GGA-PBE predicts that In(Mo) in TiMoN2 (P63/mmc, no. 194) (1 in every 8 substituted) has a substitution energy of 3.97 eV.

GGA-PBE gives the (010) face of ordered Sc0.8Al0.2N (Immm, no. 71) (4.4 Å thick film) a calculated smallest direct gap of 0.799 eV.

MACE-MPA-0 (machine-learned potential) gives Fe3NiB2 (Fmm2, no. 42) a volume of 9.0 Å³/atom.

GGA-PBE gives the (11-20) face of In3P2As (P3m1, no. 156) (8.3 Å thick film) an ionization energy of 5.02 eV.